ilmenite-type ZnTiO3 (R-3) | HSE | formation enthalpy -2.54 eV per atom; vs observed: formation enthalpy -309.1 kcal/mol (298 K)
Y2PtAg (P4/mmm) | PET-OMAD-S (machine-learned potential) | volume per atom 21.7 A^3/atom
Ru2NiCu (P4/mmm) | DFT-LDA (remark: doubtful: it includes the strain energy of another functional's geometry) | formation enthalpy 0.28 eV per atom
WMo2SnS8 (#156) | rVV10 | density of states within about 0.4 eV of the Fermi energy 0.088 states/eV per atom
(001)-oriented ScPdP surface (#62), 3.7 Å film | MACE-MPA-0 (machine-learned potential) | E_surf 1.56 J m⁻²
(100)-oriented BaRu2O6 surface (#55), 6.0 Å film | r²SCAN+D3(BJ)-ATM | calculated band-gap energy 0.00 eV
ordered Cd0.6Hg0.4Se (#8), In atom occupying a Cd lattice site (In_Cd) (site 2 of 2), 1 in 9 | AM05 | calculated HOMO-LUMO energy gap ΔE_HL 0.000 eV
Nb3Sb2Te5 (#217), P atom occupying a Te lattice site (P_Te) (4-fold site), 1 in 20 | N12 (remark: doubtful: it includes the strain energy of another functional's geometry) | substitution energy E_sub 1.23 eV
CoAlCl6 (C2), sheet, 1 layer | r²SCAN+rVV10 | average distance from each atom to its closest neighbor 2.258 Å | vertical distance between the top and bottom atoms 2.593 Å | lattice constant a 5.827 Å
SrPt3 (#166), neutral Pt-site vacancy (V_Pt) (site 1 of 3), 36-atom cell | HSE03 | density of states within about 0.4 eV of the Fermi energy 0.490 states/eV per atom
GaVO4 (gallium vanadate) (#63) | GGA-PBEsol | formation enthalpy -2.18 eV per atom
AgAu5Cu (#44) | GGA-PBEsol | volume per atom 16.2 A^3/atom
Mg5PbGe6O18 (#1), middle pair | r²SCAN (remark: doubtful: the reference from which the result counts may be unsound) | pair interaction energy (negative = attractive) -1.338 eV
Ti (titanium) (#225), Ta substitutional (Ta_Ti), 1 in 27 | MS2 | density of states within about 0.4 eV of the Fermi energy 1.571 states/eV per atom
YB4 (P4/mbm), Sc substituting for Y, 1 in 8 | MVS | density of states within about 0.4 eV of the Fermi energy 0.112 states/eV per atom
(001)-oriented KNaZnSe2 surface (#15), 8.1 Å film | HSE12s | calculated band-gap energy 2.83 eV